Calculated properties

compound; method; remark; result
hexagonal BN (0001) on top of monoclinic Nb₂O₅ (001); r2SCAN+rVV10; -; "work of separation 0.243 J/m²; shortest distance across 2.66 Å; interface dipole -0.124 eV"
HfGeO₄ (001) (scheelite structure) covered by Ir (001); r2SCAN+rVV10; this method failed a lab check: a work of adhesion's change between two substrates; "work of separation 1.59 J/m²; work of adhesion (at most twice the metal's surface energy) 1.59 J/m²; contact angle 124 degrees"
BL TeO₂; r2SCAN+rVV10; -; "work of separation 0.436 J/m²; shear stiffness 37.0 GPa/nm; gap between the layers' outermost nuclei 2.08 Å"
Fm-3m CaF2(110) on I-42d CuGaS2(101), fit 2; r2SCAN+rVV10; -; "work of separation 0.531 J/m²; shortest distance across 1.85 Å; interface dipole -1.81 eV"
hexagonal WN (0001) on top of cubic Na₂Te (111); r2SCAN+rVV10; this method failed a lab check: work of separation; work of separation 0.957 J/m²
P42/mnm CrO2(100) on Pnnm CuSe2(101), fit 2; r2SCAN+rVV10; -; "work of separation 0.810 J/m²; shortest distance across 1.97 Å; contact potential 1.20 eV"
orthorhombic AlGaN₂ (010) [wurtzite (10-10)] on top of hexagonal ZnO (101̄0); r2SCAN+rVV10; -; "work of separation 3.26 J/m²; shortest distance across 1.92 Å; interface dipole 0.0838 eV"
tetragonal SrHBr (001) on top of tetragonal ZrO₂ (001); r2SCAN+rVV10; -; "work of separation 0.206 J/m²; shortest distance across 3.12 Å; interface dipole -0.0346 eV"
cubic Cu (111) on top of hexagonal WC (101̄1), fit 3; r2SCAN+rVV10; -; "work of separation 3.54 J/m²; shortest distance across 2.15 Å; contact potential 0.757 eV"
trigonal Ta₂C (011̄1) on top of cubic FeNi₃ (110); r2SCAN+rVV10; -; "work of separation 4.08 J/m²; shortest distance across 2.21 Å; contact potential 0.0283 eV"
orthorhombic YAlO₃ (110) on top of rhombohedral CdCl₂ (0001); r2SCAN+rVV10; -; "work of separation 0.287 J/m²; shortest distance across 2.88 Å; interface dipole 0.328 eV"
Fm-3m Au(100) on Pbam PbZrO3(001); r2SCAN+rVV10; this method failed a lab check: work of separation; work of separation 1.12 J/m²
Fm-3m NaCl(110) on Cmc21 HfGeTe4(010); r2SCAN+rVV10; -; "work of separation 0.232 J/m²; shortest distance across 3.25 Å; interface dipole 0.0855 eV"
cubic BaMoO₃ (100) on top of cubic VN (100), fit 2; r2SCAN+rVV10; -; "work of separation 1.78 J/m²; shortest distance across 1.99 Å; contact potential -0.403 eV"
tetragonal Sr₂TiO₄ (001) on top of cubic SrTiO₃ (100); r2SCAN+rVV10; -; "work of separation 3.00 J/m²; shortest distance across 1.94 Å; interface dipole -2.79 eV"
cubic Ag (110) on top of cubic PbF₂ (111), fit 2; r2SCAN+rVV10; this method failed a lab check: work of separation; work of separation 0.563 J/m²
P41212 Ti5Si4(100) on P42/mnm TiO2(110); r2SCAN+rVV10; this method failed a lab check: work of separation; work of separation 2.31 J/m²
cubic SrCl₂ (110) on top of cubic ZnAl₂S₄ (110); r2SCAN+rVV10; -; "work of separation 0.502 J/m²; shortest distance across 2.38 Å; interface dipole -1.59 eV"
rhombohedral GeSb₂Te₄ (0001) on top of tetragonal Zr₃GeO₈ (001); r2SCAN+rVV10; -; "work of separation 0.342 J/m²; shortest distance across 3.25 Å; interface dipole -0.200 eV"
tetragonal InGaSb₂ (001) [zincblende (100)] on top of tetragonal BaTiO₃ (100); r2SCAN+rVV10; -; "work of separation 0.710 J/m²; shortest distance across 2.24 Å; interface dipole 0.278 eV"
SiO₂ (001) (P4₁2₁2) on top of InSe (0001) (P6̄m2); r2SCAN+rVV10; -; "work of separation 0.603 J/m²; shortest distance across 2.18 Å; interface dipole 2.44 eV"
AlF₃ (112̄0) (rhombohedral trifluoride structure) covered by Ta (110); r2SCAN+rVV10; this method failed a lab check: a work of adhesion's change between two substrates; "work of separation 0.740 J/m²; work of adhesion (at most twice the metal's surface energy) 0.742 J/m²; contact angle 138 degrees"
trigonal CaMg₂As₂ (0001) on top of tetragonal SnO₂ (101); r2SCAN+rVV10; -; "work of separation 1.61 J/m²; shortest distance across 1.92 Å; interface dipole -1.92 eV"
tetragonal IrO₂ (110) on top of rhombohedral TeO₃ (123̄2); r2SCAN+rVV10; this method failed a lab check: work of separation; work of separation 1.70 J/m²
cubic PdAs₂ (100) on top of orthorhombic CaAg (001); r2SCAN+rVV10; -; "work of separation 1.94 J/m²; shortest distance across 2.52 Å; contact potential 1.91 eV"
cubic Pt (111) on top of cubic Pd (111); r2SCAN+rVV10; -; "work of separation 4.04 J/m²; shortest distance across 2.75 Å; contact potential 0.548 eV"
cubic InTe (111) on top of hexagonal MoN (112̄0); r2SCAN+rVV10; -; "work of separation 1.77 J/m²; shortest distance across 2.32 Å; contact potential 0.0129 eV"
Pnma NdGaO3(100) on Pnma GdAlO3(001); r2SCAN+rVV10; -; "work of separation 3.60 J/m²; shortest distance across 1.89 Å; interface dipole 0.660 eV"
trigonal Pr₂O₃ (0001) on top of orthorhombic Ta₃N₅ (001); r2SCAN+rVV10; -; "work of separation 2.26 J/m²; shortest distance across 1.89 Å; interface dipole 0.0697 eV"
trigonal SnS₂ (0001) on top of orthorhombic Al₂TiO₅ (010); r2SCAN+rVV10; -; "work of separation 0.314 J/m²; shortest distance across 2.94 Å; interface dipole -0.138 eV"
rhombohedral Ga₂O₃ (011̄2) on top of orthorhombic Si₂N₂O (110); r2SCAN+rVV10; -; "work of separation 3.17 J/m²; shortest distance across 1.67 Å; interface dipole -0.765 eV"
Al₂O₃ (112̄0) (corundum structure) covered by TiAl (101); r2SCAN+rVV10; this method failed a lab check: a work of adhesion's change between two substrates; "work of separation 1.74 J/m²; work of adhesion (at most twice the metal's surface energy) 1.74 J/m²; contact angle 98.5 degrees"